First-principles data

| Crystal | Symmetry | System | Method | Remark | Result |
|---|---|---|---|---|---|
| near-interface V_O, SiO2 on the polar faces of GaN | - | 6.1 Å into the amorphous SiO2 from interface 1, the Ga face, (0001), of GaN against SiO2, total charge 0, reaction: Si-Si + HF → Si-F + H-Si | RPBE | one path at one site in one model; may include a change elsewhere in the stack; not checked against measurements | activation barrier in the forward direction 1.19 eV; activation energy for the reverse reaction, E_a,r 3.89 eV; reaction energy ΔE_r (E_FS − E_IS) -2.69 eV |
| gaseous PMe2(NEtMe) | - | name: (ethylmethylamino)dimethylphosphine | B2GP-PLYP-D3(BJ)//ωB97X-D3(BJ) | not checked against measurements | IE_v 8.12 eV; AIE 6.99 eV |
| α-cristobalite SiO2(101) surface with 4.9 single silanol groups per nm² | - | band of the symmetric Hf-O stretch of O bonded to C and Hf (mixed with the O-C stretch of CH3 bonded to O; one mode per cell) at the reacting site after the step O-Hf(OMe)3* + H2O → O-Hf(OH)(OMe)2* + MeOH (earlier: Hf(OMe)4 monomer binds at O-H and loses OMe as MeOH), 1.6 nm² per periodic cell | PBEsol | the product may have lower forms | average length of the stretching bonds 1.906 Å |
| aluminum | Fm-3m | random substitution of aluminum by indium, 25.0 defects per 100 lattice sites | r²SCAN on PBEsol geometries | a cell changed shape, which a film might not allow | DOS at E_F 0.41 states/(eV atom) |
| amorphous In-Ga-Zn oxide (In:Ga:Zn = 3:1:2) | - | In atom (bonded to 5 O; 2.51 Å from the defect) at interstitial H (charge +1; as a hydroxyl; nearest metals Zn at 2.4 Å, In at 2.5 Å, Zn at 2.7 Å, In at 2.8 Å and Ga at 2.8 Å) | HSE06 on r²SCAN geometries | such values missed their lab check, which had only other elements; a learned potential made the glass | ¹¹⁵In NQCC (C_Q) -196 MHz |
| β-gallia | - | V_O-C_O associate, charge -1, spin 1/2, on the O site with 3 Ga at a mean 1.91 Å and the O site with 4 Ga at a mean 2.01 Å, about Cs symmetry, nucleus: C with 4 Ga at 1.93 to 1.96 Å, part of the defect, 4.1 Å from the atom with the most spin | r²SCAN on HSE06 geometries | this charge is never the stable one; in a test radical the isotropic part was over 25% off the all-electron value | ¹³C isotropic hyperfine parameter a_iso 37.3 MHz; anisotropic ¹³C HFC A_aniso (A∥ = A_iso + 2A_aniso) 5.71 MHz |
| gas-phase dissociative ionization e⁻ + Ir(iPr-amd)(C2H4) → Ir(C2H4)⁺ + iPr-amd + 2 e⁻ | - | iPr-amd: N,N'-diisopropylacetamidinato | r²SCAN-D4//ωB97X-D3(BJ) | not checked against measurements | thermochemical threshold at 0 K 11.26 eV |
| Rh(C2H4)2(acac) + CH3OH → RhH(C2H4)2(CH3O)(acac) (gas phase, oxidative addition) | - | acac: acetylacetonate | r²SCAN-D4//ωB97X-D3(BJ) | the same calculation in ωB97M-V missed its lab check on activation energies | enthalpy of activation at 298 K (singlet pathway, from separated reactants) 122.9 kJ mol⁻¹ |
| H-passivated Ge(001)-(2×1) | - | reaction H* + H* → H2(g) (recombinative desorption) at neighbouring atoms of two dimers in one row (Ge-H and Si-H), in-plane supercell area 2.56 nm² | RPBE//r²SCAN+rVV10 | not checked against measurements | reaction energy to the separated products 1.66 eV; reaction energy to the adsorbed products, before desorption 1.69 eV; energy required to desorb the gaseous product -0.03 eV |
| Si(111), with one CH3 on each top Si atom | - | surface C atom (bonded to 3 H, and to F of the adsorbate; 3.1 Å above the adsorbate-free surface's top heavy atom) beside reacted XeF2 (split into Xe (with no bond to the surface), CH3F (with CH3 from the slab, with no bond to the surface) and F (on Si)), coverage 0.87 per nm² | r²SCAN ΔSCF on r²SCAN+rVV10 geometries | its lab check passed, but had no case like this; other products may be lower; less sure, as electrons probably drifted into a level that the hole pulls down | E_B(C 1s) (adsorbate-free surface E_vac = 0, calibrated to one experimental line) 292.03 eV |
| a-GeSe | - | reaction Ge-Se + H2 → Ge-H + H-Se of one molecule with one Ge-Se bond, mean value for 3 representative bonds | PBE0-D3(BJ) on r²SCAN+rVV10 geometries | barely checked against measurements; a learned potential made the glass; probably about 0.2 eV too low, to judge by coupled cluster on molecules; many such bonds gave no path; at some sites the attacked bond doesn't fully break; at some sites it includes a lasting rearrangement of the glass | transition state energy E_TS (referenced to the free gas and pristine glass) 1.87 eV |
| V_Si close to the interface between nitrided SiO2 and the polar faces of 4H-SiC | - | 5.8 Å into the 4H-SiC from interface 1, the Si face, (0001), of 4H-SiC against nitrided SiO2, at a site bonded to 4 C | TASK | one site in one model; shallow levels aren't counted; the defect moves or rebonds away from this site; includes a wider rearrangement of the stack | lowest-formation-energy charge state with the Fermi level at the valence band edge of 4H-SiC 2 e; stable charge state at the CBM of 4H-SiC -3 e |
| amorphous In-Zn-O with In:Zn = 2:1 | - | metal atom (of those within 4 Å) whose 1s level changes most at interstitial H (charge +1) | LAK ΔSCF on r²SCAN geometries | not checked against measurements; a learned potential made the glass; some sites aren't minima in HSE06; some sites include a lasting rearrangement of the glass | Zn 2p XPS BE shift variability between sites where the probed atom is Zn (1 SD, n = 14) 0.22 eV |
| amorphous In-Ga-O with In:Ga = 2:1 | - | O atom (bonded to 3 In and 1 Ga; 3.97 Å from the defect) at an O vacancy holding two H (charge 0; as two H on metals; the missing O was bonded to 2 In and 2 Ga; nearest metals In at 1.9 Å, Ga at 2.1 Å, In at 2.1 Å, Ga at 2.9 Å and Ga at 3.4 Å) | LAK on r²SCAN geometries | such values missed their lab check; a learned potential made the glass; includes a lasting rearrangement of the glass; the sign means little, as η is near 1 | ¹⁷O quadrupole coupling constant (C_Q) -1.46 MHz |
| vacant O site near the interface of (001)-oriented monoclinic HfO2 on amorphous SiO2 | - | 0.8 Å into the monoclinic HfO2 from interface 2, total charge 0, reaction: among the atoms of the O vacancy + H2, a step that forms Hf-H | r2SCAN | one path at one site in one model; a more direct path may be much lower; a doubtful saddle; no saddle lies above both ends; not checked against measurements | relative energy of the transition state (zero: separated neutral site and H2 gas molecule) -0.43 eV |
| cubic gallium(III) arsenide | - | Rh_i defect, total magnetization (μB): 2 for q = +1, 1 for q = 0 | DD-r²SCAN | such values missed their lab check | relaxation energy in charge state +1, from the equilibrium geometry of charge state 0 0.24 eV; Huang–Rhys S of the final charge state +1 after a vertical transition at the geometry of charge state 0 20; effective harmonic phonon energy of the q = +1 potential energy curve in the +1/0 configuration coordinate diagram 11 meV; relaxation energy in charge state 0, from the equilibrium geometry of charge state +1 0.15 eV; Huang–Rhys S of the final charge state 0 after a vertical transition at the geometry of charge state +1 14; effective harmonic phonon energy of the q = 0 potential energy curve in the +1/0 configuration coordinate diagram 10 meV |